First-principles data

Compound; Space group; Theory; Remark; Result
Pt11Ge6; P-4m2; GGA-PBEsol; -; formation energy -0.4 eV per atom
Ir2In2Sn; P63/mmc; r²SCAN; -; "density 11.84 g/cm³; cohesive energy 4.59 eV/atom; states at Fermi level 0.457 per eV per atom"
AcMo6Se8; R-3; r²SCAN; -; "density 7.28 g/cm³; energy above competing phases -22 meV/atom; cohesive energy 4.74 eV/atom; states at Fermi level 0.46 per eV per atom"
ZnGaIO6; P321; r²SCAN+rVV10; -; "density 6.29 g/cm³; energy above competing phases 34 meV/atom; cohesive energy 3.73 eV/atom"
Ta3O7Br; Cmcm; r²SCAN; -; net magnetic moment 0.0 μB per atom
RhBO3; R-3c; HSE; -; "calculated least direct gap 3.28 eV; density 6.03 g/cm³; energy above competing phases -57 meV/atom"
Rb3BO3 (rubidium orthoborate); Cmcm; r²SCAN; -; "density 3.33 g/cm³; cohesive energy 4.46 eV/atom"
Cs2PdI4; P4/mmm; r²SCAN; -; electronic permittivity by r2SCAN 3.29
CdZn2BeS4; Pmn2_1; r²SCAN; -; bulk modulus 77 GPa
HfGe2O6; P42/mnm; r²SCAN; -; "hole self-trapping energy 0.28 eV; depth of the self-trapped hole's level 1.49 eV"
Co2VGe; Fm-3m; r²SCAN; -; bulk modulus 222 GPa
BeMoO4 (beryllium molybdate); I-4; G0W0 with the Bethe-Salpeter equation (from r²SCAN); estimated for the indirect exciton, with the direct one at 4.48 eV; calculated optical gap by G0W0 and the Bethe-Salpeter equation 4.30 eV